{"compound": "monoclinic HfO2", "system": "Si–Zr complex (Si(Hf)–Zr(Hf)), charge +1, spin 1/2, about C1 symmetry, nucleus: Hf with 7 O at 2.05 to 2.23 Å, 2.18 Å from the atom with the most spin", "method": "HSE", "remark": "the isotropic part lacks core polarization", "isotropic component of the ¹⁷⁷Hf hyperfine tensor [MHz]": -8.71, "¹⁷⁷Hf anisotropic hyperfine parameter b (A∥ = a + 2b) [MHz]": 0.27}
{"compound": "HfZrO4", "space_group": "Pc", "system": "Ga on Hf's site next to interstitial H, polar orthorhombic phase, Hf and Zr in alternate (001) planes, charge -1, spin 1/2, about C1 symmetry, nucleus: Hf with 7 O at 2.05 to 2.25 Å, 3.39 Å from the atom with the most spin", "method": "PBEsol on HSE06 geometries", "remark": "this charge is never the stable one; the isotropic part lacks core polarization", "isotropic component of the ¹⁷⁷Hf hyperfine tensor [MHz]": 3.16, "¹⁷⁷Hf anisotropic hyperfine parameter b (A∥ = a + 2b) [MHz]": 0.47}
{"compound": "HfSiO4", "space_group": "I41/amd", "system": "B on Si's site next to interstitial H, charge -1, spin 1/2, about C1 symmetry, nucleus: Hf with 8 O at 2.10 to 2.35 Å, 3.41 Å from the atom with the most spin", "method": "r²SCAN on HSE06 geometries", "remark": "this charge is never the stable one; the isotropic part lacks core polarization", "isotropic component of the ¹⁷⁷Hf hyperfine tensor [MHz]": 27.0, "¹⁷⁷Hf anisotropic hyperfine parameter b (A∥ = a + 2b) [MHz]": 1.11}
{"compound": "wurtzite AlN", "space_group": "P63mc", "system": "Hf on Al's site next to Si on Al's site, charge -1, spin 1/2, about Cs symmetry, nucleus: Hf with 5 N at 2.00 to 2.93 Å and 1 Si at 2.58 Å, part of the defect and with the most spin", "method": "r²SCAN on HSE06 geometries", "remark": "hardly checked against measurements for such a metal; the orbital term is left out, and may be large; the isotropic part lacks core polarization", "isotropic component of the ¹⁷⁷Hf hyperfine tensor [MHz]": -7.46, "¹⁷⁷Hf anisotropic hyperfine parameter b (A∥ = a + 2b) [MHz]": -7.49}